{"formula": "zincblende MgS", "xc": "a fit to the RPA's screening (on r²SCAN's bands)", "inverse screening length μ [Å⁻¹]": 1.19}
{"formula": "SrLiP", "sg": "P6_3/mmc, No. 194", "xc": "a fit to the RPA's screening (on r²SCAN's bands)", "inverse screening length μ [Å⁻¹]": 1.19}
{"formula": "SrO2", "sg": "P1, No. 1", "xc": "a fit to the RPA's screening (on r²SCAN's bands)", "inverse screening length μ [Å⁻¹]": 1.37}
{"formula": "AlPO4", "sg": "I41", "xc": "a fit to the RPA's screening (on r²SCAN's bands)", "inverse screening length μ [Å⁻¹]": 1.37}
{"formula": "Li3HTeO5", "sg": "P-1, No. 2", "xc": "a fit to the RPA's screening (on r²SCAN's bands)", "inverse screening length μ [Å⁻¹]": 1.40}
{"formula": "K2O", "sg": "P42/mnm", "xc": "a fit to the RPA's screening (on r²SCAN's bands)", "inverse screening length μ [Å⁻¹]": 1.14}
{"formula": "Ba2K2OTe2", "sg": "I4/mmm, No. 139", "xc": "a fit to the RPA's screening (on r²SCAN's bands)", "inverse screening length μ [Å⁻¹]": 1.13}
{"formula": "Ca5ZnO6", "sg": "C2/m", "xc": "a fit to the RPA's screening (on r²SCAN's bands)", "inverse screening length μ [Å⁻¹]": 1.43}